First-principles data

According to r2SCAN+U, trigonal PbNiTeO$_6$ (space group P-31c) has an electrons per atom (filled shells, Pb 6s) of 0.9, a band centre from the valence band top (filled shells, Pb 6s) of -7.28 eV, an electrons per atom (filled shells, Pb 6p) of 0.9, a band centre from the valence band top (filled shells, Pb 6p) of -3.81 eV, an electrons per atom (filled shells, Ni 3d) of 8.2 and a band centre from the valence band top (filled shells, Ni 3d) of -2.76 eV. At the r2SCAN meta-GGA level, CuAg8Zn2 (space group C2/m) shows an electrons per atom (filled shells, Cu 3d) of 9.8, a band centre from the Fermi level (filled shells, Cu 3d) of -2.37 eV, an electrons per atom (filled shells, Ag 4d) of 9.9, a band centre from the Fermi level (filled shells, Ag 4d) of -4.99 eV, an electrons per atom (filled shells, Zn 3d) of 10 and a band centre from the Fermi level (filled shells, Zn 3d) of -7.73 eV. At the r2SCAN meta-GGA level, tetragonal Cs$_2$PdCl$_2$F$_4$ (space group I4/mmm) shows an electrons per atom (filled shells, F 2p) of 5.6 and a band centre from the valence band top (filled shells, F 2p) of -2.57 eV. According to r2SCAN meta-GGA, tetragonal VW$_2$Mo intermetallic (space group P4/mmm) has an electrons per atom (filled shells, V 3d) of 3.9, a band centre from the Fermi level (filled shells, V 3d) of -1.79 eV, an electrons per atom (filled shells, W 5d) of 4.9, a band centre from the Fermi level (filled shells, W 5d) of -2.60 eV, an electrons per atom (filled shells, Mo 4d) of 5.3 and a band centre from the Fermi level (filled shells, Mo 4d) of -2.90 eV.